First-principles data

AgCu2La2 [#65] / r²SCAN / D(E_F) 0.66 per eV per atom
Bi4LaScY2 [#10] / r2SCAN+rVV10 / D(E_F) 0.12 per eV per atom
AgGa4Se7 [#31] / r2SCAN+rVV10 / D(E_F) 0.063 per eV per atom
Ac3Fe2O9Zn [#164] / r2SCAN+U / D(E_F) 0.11 per eV per atom
Au2CoTa [#99] / r²SCAN / D(E_F) 0.59 per eV per atom
Er5Pt2Bi [I4/mcm] / r²SCAN / D(E_F) 0.73 per eV per atom
Pt2SrZn9 [#141] / r²SCAN / D(E_F) 0.51 per eV per atom
hafnium mononitride (HfN) [#194] / r²SCAN / D(E_F) 0.10 per eV per atom
RuSc2Y [#71] / r²SCAN / D(E_F) 0.90 per eV per atom
In3Te4 [R-3m] / r2SCAN+rVV10 / D(E_F) 0.18 per eV per atom
CuGe4Pt3Sr2 [#115] / r²SCAN / D(E_F) 0.41 per eV per atom
Hf3Pd2Ru [#123] / r²SCAN / D(E_F) 0.56 per eV per atom
NiPd5 [#123] / r²SCAN / D(E_F) 1.12 per eV per atom
Ti3MoMn [Cmcm] / r²SCAN / D(E_F) 1.08 per eV per atom
Ba2Pd4Ga3Ge [P-4m2] / r²SCAN / D(E_F) 0.53 per eV per atom
AuPt9Ti2 [#123] / r²SCAN / D(E_F) 0.70 per eV per atom